Computed values

r2SCAN gives orthorhombic Au1 Er2 [Pnma] an Im ε_inter at ħω = 3 eV of 9.1 and an Im ε_inter at ħω = 5 eV of 5.8.
r2SCAN gives Zn7P10 [Fdd2] a shear modulus μ of 47.4 GPa, a modulus of elasticity of 118 GPa, a negative ratio of transverse to axial strain of 0.24, a calculated density of 4.17 g/cm^3, an incompressibility K of 75.2 GPa and a universal elastic anisotropy index of 0.45.
r2SCAN predicts that Cu2S [P21] has an average atomic basin volume of copper from Bader analysis of 14.1 Å³ and an average atomic basin volume of sulfur from Bader analysis of 20.8 Å³.
HSE06 gives triclinic Ba3 Bi2 O9 Ru1 [P-1] a calculated band gap of 1.28 eV.
r2SCAN gives cubic Cs4 O12 Pb1 U3 [Im-3m] a number of 5p electrons per cesium atom in filled states of 5.9, an occupied Cs 5p band centre relative to the VBM of -6.29 eV, a number of 6s electrons per lead atom in filled states of 1.8, an occupied Pb 6s band centre relative to the VBM of -5.65 eV, a number of 6p electrons per lead atom in filled states of 0.9 and an occupied Pb 6p band centre relative to the VBM of -3.31 eV.
r2SCAN predicts that Ca6Ga2N [Fm-3m] has a real permittivity ε′ at 633 nm of 4.3 and an ε″(633 nm) of 15.
r2SCAN predicts that trigonal In1 Ir1 La1 O6 [P-31c] has an average QTAIM charge of La of 2.29 e, an average QTAIM charge of In of 1.97 e, an average QTAIM charge of Ir of 2.31 e and an average QTAIM charge of O of -1.09 e.
r2SCAN gives tetragonal Mg3 Pd12 Ti1 [P4/mmm] an ωp of 4.07 eV, an rms Fermi velocity ⟨v_F²⟩^(1/2) of 3.18 ×10⁵ m/s, an interconnect figure of merit ρλ of 11.9 ×10⁻¹⁶ Ω m², a minimum plasma frequency of 3.19 eV, a largest principal value of ωp of 4.44 eV and a product of resistivity and electron mean free path along the most favourable axis of 10.2 ×10⁻¹⁶ Ω m².